Calculated properties

TiFe6Ge6 (No. 71); PBEsol+DMFT; largest lasting moment of a d shell in the paramagnet: 1.229 μB; largest instantaneous moment of a d shell: 2.042 μB; mass enhancement of the quasiparticles: 2.792
Y2C electride (R-3m), +2.25% shear strain between [11-20] and [0001]; DFT (r2SCAN); density of states within about 0.2 eV of the Fermi level: 0.759 states/eV per atom; mean Fermi velocity: 2.256 10⁵ m/s; energy relative to the unstrained cell: 0.558 meV/atom; shear stress: 0.340 GPa